{"compound": "ScGaO₃", "space_group": "#194", "method": "DFT-HSE06", "calculated E_g (direct) [eV]": 4.771}
{"compound": "zinc blende AlAs", "system": "(001) plane strained biaxially by -2%", "measured": "unstrained AlAs (zincblende, F-43m): smallest direct gap = 3.14 eV (300 K, transmission)", "method": "HSE06@PBE", "calculated E_g (direct) [eV]": 2.646}
{"compound": "AsTaO₄", "space_group": "#65", "method": "DFT-PBEsol", "calculated E_g (direct) [eV]": 1.038}
{"compound": "ZrSi₂O₆", "space_group": "#21", "system": "(001) plane strained biaxially by +3.6%", "method": "PBE0@PBE", "calculated E_g (direct) [eV]": 7.691}
{"compound": "In₂AlGaO₆", "space_group": "#8", "method": "DFT-PBE", "calculated E_g (direct) [eV]": 1.465}
{"compound": "YLuAl₂O₆", "space_group": "#121", "method": "DFT-PBE", "calculated E_g (direct) [eV]": 3.833}
{"compound": "LuTaO₄", "space_group": "#115", "system": "6 GPa", "method": "DFT-PBE", "calculated E_g (direct) [eV]": 2.714}
{"compound": "nitratine (NaNO₃)", "space_group": "#167", "system": "(0001) plane strained biaxially by +1.5%", "method": "DFT-PBEsol", "calculated E_g (direct) [eV]": 3.254}
{"compound": "SnPbHf₂O₆", "space_group": "#38", "method": "DFT-PBE", "calculated E_g (direct) [eV]": 2.514}
{"compound": "BaTiO3", "space_group": "Amm2", "system": "+1% biaxial strain in the (001) plane, other dimensions held", "measured": "unstrained BaTiO3 (P4mm): smallest direct gap = 3.05 eV (298 K, optical absorption)", "method": "HSE03", "calculated E_g (direct) [eV]": 4.123}
{"compound": "Mg₄ZrN₄", "space_group": "#215", "system": "(001) plane strained biaxially by +0.5%", "method": "optB88-vdW", "calculated E_g (direct) [eV]": 2.665}
{"compound": "Bi₄Te₂Se", "space_group": "#166", "method": "DFT-r2SCAN", "remark": "doubtful: the gap is so narrow that the bands may be crossed or inverted", "calculated E_g (direct) [eV]": 0.101}